[DFT-r2SCAN] rhombohedral Sc-Cu-Ga-Al compound Sc4CuGaAl2 (R-3m, #166): mean Bader basin volume (Sc) = 12.3 Å³, mean Bader basin volume (Cu) = 22.2 Å³, mean Bader basin volume (Ga) = 25.9 Å³, mean Bader basin volume (Al) = 26.1 Å³
[DFT-r2SCAN] tetragonal Y-Pt-Ag compound YPt2Ag (I4/mmm, #139): mean Bader basin volume (Y) = 13.0 Å³, mean Bader basin volume (Pt) = 21.4 Å³, mean Bader basin volume (Ag) = 16.8 Å³
[DFT-r2SCAN] Nb2Co (I4/mcm): mean Bader basin volume (Nb) = 15.9 Å³, mean Bader basin volume (Co) = 14.4 Å³
[DFT-r2SCAN] monoclinic Sc3Ni4As4 (scandium nickel arsenide) (Pm, #6): mean Bader basin volume (Sc) = 10.7 Å³, mean Bader basin volume (Ni) = 14.0 Å³, mean Bader basin volume (As) = 21.9 Å³
[r²SCAN+U] PuNbO4 (C2/c): mean Bader basin volume (Pu) = 17.1 Å³, mean Bader basin volume (Nb) = 9.8 Å³, mean Bader basin volume (O) = 13.2 Å³
[DFT-r2SCAN] rhombohedral Ba12Au6N (barium gold nitride) (R-3, #148): mean Bader basin volume (Ba) = 36.9 Å³, mean Bader basin volume (Au) = 52.6 Å³, mean Bader basin volume (N) = 22.3 Å³
[DFT-r2SCAN] Ba6Lu2W3O18 (R-3m): mean Bader basin volume (Ba) = 22.2 Å³, mean Bader basin volume (Lu) = 11.4 Å³, mean Bader basin volume (W) = 8.6 Å³, mean Bader basin volume (O) = 13.4 Å³
[DFT-r2SCAN] tetragonal U-Au-Al compound UAu2Al2 (P4/nmm, #129): mean Bader basin volume (U) = 22.9 Å³, mean Bader basin volume (Au) = 30.1 Å³, mean Bader basin volume (Al) = 8.2 Å³
[r²SCAN+U] orthorhombic FeVO4 (iron vanadium oxide) (Imma, #74): mean Bader basin volume (Fe) = 7.5 Å³, mean Bader basin volume (V) = 6.7 Å³, mean Bader basin volume (O) = 12.2 Å³
[DFT-r2SCAN] Ba2ScPd4Sb3 (P-4m2): mean Bader basin volume (Ba) = 26.1 Å³, mean Bader basin volume (Sc) = 13.6 Å³, mean Bader basin volume (Pd) = 23.8 Å³, mean Bader basin volume (Sb) = 27.0 Å³
[DFT-r2SCAN] orthorhombic Gd-Co-Ga compound Gd3Co3Ga (Cmcm, #63): mean Bader basin volume (Gd) = 19.5 Å³, mean Bader basin volume (Co) = 19.6 Å³, mean Bader basin volume (Ga) = 20.8 Å³
[DFT-r2SCAN] YSc2HfRh4 (R-3m): mean Bader basin volume (Y) = 13.9 Å³, mean Bader basin volume (Sc) = 10.4 Å³, mean Bader basin volume (Hf) = 13.3 Å³, mean Bader basin volume (Rh) = 23.3 Å³
[DFT-r2SCAN] orthorhombic Ni-Pd compound Ni3Pd13 (Amm2, #38): mean Bader basin volume (Ni) = 11.2 Å³, mean Bader basin volume (Pd) = 15.1 Å³
[r²SCAN+U] monoclinic SrV6O11 (strontium vanadium oxide) (Cc, #9): mean Bader basin volume (Sr) = 16.2 Å³, mean Bader basin volume (V) = 7.6 Å³, mean Bader basin volume (O) = 11.7 Å³
[DFT-r2SCAN] tetragonal Sc-Co-Zn compound Sc5Co2Zn (I4/mcm, #140): mean Bader basin volume (Sc) = 13.3 Å³, mean Bader basin volume (Co) = 25.9 Å³, mean Bader basin volume (Zn) = 31.1 Å³
[DFT-r2SCAN] rhombohedral Ac2 Hf1 N6 P2 (R-3m, #166): mean Bader basin volume (Ac) = 22.1 Å³, mean Bader basin volume (Hf) = 10.0 Å³, mean Bader basin volume (P) = 5.3 Å³, mean Bader basin volume (N) = 14.8 Å³
[DFT-r2SCAN] cubic Ca3Fe4P4 (calcium iron phosphide) (I-43m, #217): mean Bader basin volume (Ca) = 13.4 Å³, mean Bader basin volume (Fe) = 12.2 Å³, mean Bader basin volume (P) = 23.5 Å³
[r²SCAN+rVV10] orthorhombic Ra3PuSe7 (radium plutonium selenide) (Imm2, #44): mean Bader basin volume (Ra) = 31.1 Å³, mean Bader basin volume (Pu) = 19.8 Å³, mean Bader basin volume (Se) = 34.5 Å³
[DFT-r2SCAN] trigonal AgInMo2O8 (silver indium molybdenum oxide) (P-3m1, #164): mean Bader basin volume (Ag) = 18.9 Å³, mean Bader basin volume (In) = 11.4 Å³, mean Bader basin volume (Mo) = 11.1 Å³, mean Bader basin volume (O) = 16.9 Å³
[DFT-r2SCAN] rhombohedral At1 Ca2 K1 O6 (R3, #146): mean Bader basin volume (K) = 18.6 Å³, mean Bader basin volume (Ca) = 12.7 Å³, mean Bader basin volume (At) = 11.6 Å³, mean Bader basin volume (O) = 17.0 Å³
[DFT-r2SCAN] tetragonal CaMnAs2 (calcium manganese arsenide) (P4/nmm, #129): mean Bader basin volume (Ca) = 14.0 Å³, mean Bader basin volume (Mn) = 13.4 Å³, mean Bader basin volume (As) = 28.4 Å³
[DFT-r2SCAN] monoclinic Ta-Nb-V compound TaNb3V (C2/m, #12): mean Bader basin volume (Ta) = 18.8 Å³, mean Bader basin volume (Nb) = 18.0 Å³, mean Bader basin volume (V) = 14.1 Å³
[DFT-r2SCAN] rhombohedral Ce-Pt compound Ce3Pt4 (R-3, #148): mean Bader basin volume (Ce) = 19.0 Å³, mean Bader basin volume (Pt) = 24.6 Å³
[DFT-r2SCAN] AgPdRhO4 (Imma): mean Bader basin volume (Ag) = 19.4 Å³, mean Bader basin volume (Pd) = 11.9 Å³, mean Bader basin volume (Rh) = 12.3 Å³, mean Bader basin volume (O) = 10.6 Å³